Simulation summary

| crystal | symmetry | functional | remark | computed VBM–CBM gap [eV] |
|---|---|---|---|---|
| C26H28Cl2CuN4Se4 | P-1 | HSE06 | - | 2.81 |
| Mg2MnSbO6 | P21/m | r2SCAN+U | - | 1.12 |
| AgMg3(CO3)4 | C2 | HSE06 | - | 1.49 |
| LiV2O6H | C2/c | HSE06 | - | 4.48 |
| LiMg4PdAu2 | R-3m | r²SCAN | - | 0.00 |
| LiTl3F4 | Pmn2_1 | HSE06 | - | 3.62 |
| Bi2TeO6 | Cmce | GW (G0W0@r2SCAN) | - | 3.21 |
| HoTiSi | P4/nmm | r²SCAN | 4f levels left out | 0.00 |
| Fr2SeCl6 | Fm-3m | HSE06 | - | 3.36 |
| selenium dioxide | Cc | HSE06 | - | 4.40 |
| KLiSnF6 | P-31c | HSE06 | - | 8.06 |
| LaYCu2O2S2 | P4mm | HSE06 | - | 2.66 |